[PBEsol] FrKNaBi [P-3m1, No. 164] (remark: without LO-TO splitting): highest Γ-point phonon frequency = 138 cm-1
[LDA] AlP [P63/mmc] (remark: without LO-TO splitting): highest Γ-point phonon frequency = 469 cm-1
[PET-MAD-S 1.6 (machine-learned potential)] wolframite-type MgMoO₄ (remark: without LO-TO splitting): highest Γ-point phonon frequency = 873 cm-1
[PET-OMat-S (machine-learned potential)] CrFe₂Pd [Fm-3m, No. 225] (remark: not the ground state; without LO-TO splitting): highest Γ-point phonon frequency = 177 cm-1
[PET-OMat-S (machine-learned potential)] Hf₅ZrRh₄ [P4/mmm, No. 123] (remark: without LO-TO splitting): highest Γ-point phonon frequency = 179 cm-1
[r²SCAN+D3(BJ)] C16H6N4O4 [P21], at 6 GPa (remark: without LO-TO splitting): highest Γ-point phonon frequency = 3371 cm-1
[r²SCAN] WMoS₃Se, 2D form, uniaxial strain of -2% in the sheet plane, transverse to the shortest primitive vector (remark: without LO-TO splitting): highest Γ-point phonon frequency = 447 cm-1
[PET-OMat-S (machine-learned potential)] SrMn₂F₆ [P-31m, No. 162] (remark: without LO-TO splitting): highest Γ-point phonon frequency = 401 cm-1
[vdW-DF3-opt1] TaAu₂ [Immm, No. 71] (remark: without LO-TO splitting): highest Γ-point phonon frequency = 158 cm-1
[MACE-MPA-0 (machine-learned potential)] CrCu₅P [P4/mmm, No. 123] (remark: not the ground state; without LO-TO splitting): highest Γ-point phonon frequency = 281 cm-1
[r²SCAN] Sc₆IrCo₅ [Cmmm, No. 65] (remark: doubtful; without LO-TO splitting): highest Γ-point phonon frequency = 319 cm-1
[PET-MAD-S 1.6 (machine-learned potential)] Zn₆Se₅Te [P-3m1, No. 164] (remark: without LO-TO splitting): highest Γ-point phonon frequency = 188 cm-1
[PET-OMAD-S (machine-learned potential)] SnGeSi₄ [Cm, No. 8] (remark: without LO-TO splitting): highest Γ-point phonon frequency = 488 cm-1
[MACE-MPA-0 (machine-learned potential)] TlYbS₂ [P6₃/mmc, No. 194] (remark: doubtful: it relaxed to a cell whose proportions differ from the given one's by over 8%; without LO-TO splitting): highest Γ-point phonon frequency = 232 cm-1
[r²SCAN] NaBeAs [P6₃/mmc, No. 194], biaxially strained by +1% in the (10-10) plane (remark: without LO-TO splitting): highest Γ-point phonon frequency = 578 cm-1
[PBEsol] V₅AlC₂ [Immm, No. 71] (remark: without LO-TO splitting): highest Γ-point phonon frequency = 645 cm-1
[MACE-MPA-0 (machine-learned potential)] CaMgCu₂As₂ [P-3m1, No. 164] (remark: without LO-TO splitting): highest Γ-point phonon frequency = 219 cm-1
[PET-MAD-S 1.6 (machine-learned potential)] Ti₂TaGe₃ [Cmmm, No. 65] (remark: without LO-TO splitting): highest Γ-point phonon frequency = 298 cm-1
[MACE-MPA-0 (machine-learned potential)] Ba₃WN₃ [Cmcm, No. 63] (remark: without LO-TO splitting): highest Γ-point phonon frequency = 718 cm-1
[MACE-MPA-0 (machine-learned potential)] NbRh₂Al₆ [Fmmm, No. 69] (remark: without LO-TO splitting): highest Γ-point phonon frequency = 365 cm-1
[PET-OMat-S (machine-learned potential)] In₃Ga₂P₂As₃ [R3m, No. 160] (remark: without LO-TO splitting): highest Γ-point phonon frequency = 315 cm-1
[PET-OMat-S (machine-learned potential)] Ni2AgCuIn2 [P-6m2] (remark: without LO-TO splitting): highest Γ-point phonon frequency = 221 cm-1
[vdW-DF2] LaH2I [R-3m] (remark: without LO-TO splitting): highest Γ-point phonon frequency = 1013 cm-1
[r²SCAN+D3(BJ)] C₁₂H₁₁Cl₃CoN₆ [P-1, No. 2], external pressure of 3 GPa (remark: without LO-TO splitting): highest Γ-point phonon frequency = 3332 cm-1